Ba2CaF6 [I4/mmm, no. 139]; HSE06+BSE; binding energy of the first direct exciton: 1.144 eV; energy of the lowest optically active exciton: 7.190 eV; 589 nm refractive index with excitonic contributions included: 1.585
AgBC4N4 [P-43m, no. 215], (001) plane strained biaxially by -0.8%; HSE06+BSE; binding energy of the first direct exciton: 1.892 eV; energy of the lowest optically active exciton: 4.351 eV; threshold energy for strong absorption (10 per micrometer): 4.218 eV; reflectivity R(λ = 589 nm): 6.152 %; refractive index at 589 nm: 1.660
ordered Na0.5Li0.5CaI3 [R3, no. 146]; HSE06+BSE; binding energy of the first direct exciton: 0.569 eV; 589 nm refractive index with excitonic contributions included: 2.136
CaLa2O4 [Fd-3m, no. 227]; HSE06+BSE (remark: doubtful); binding energy of the first direct exciton: 0.593 eV; 589 nm refractive index with excitonic contributions included: 2.000
Al2Ti2O7 [C2/m, no. 12]; G0W0+BSE; binding energy of the first direct exciton: 0.930 eV; energy of the lowest optically active exciton: 4.583 eV; 589 nm refractive index with excitonic contributions included: 2.024
Lu2NbVO8 [I-4m2, no. 119]; HSE06+BSE (remark: doubtful); binding energy of the first direct exciton: 1.587 eV; energy of the lowest optically active exciton: 4.030 eV; 589 nm refractive index with excitonic contributions included: 2.104
C4H9NO2Se [P-1]; G0W0+BSE; binding energy of the first direct exciton: 2.307 eV; energy of the lowest optically active exciton: 5.599 eV; 589 nm refractive index with excitonic contributions included: 1.702
HgB2GeO6 [R-3, no. 148], under biaxial strain of -2.25% in the (11-20) plane, other dimensions fixed; HSE06+BSE; binding energy of the first direct exciton: 0.577 eV; 589 nm refractive index with excitonic contributions included: 1.965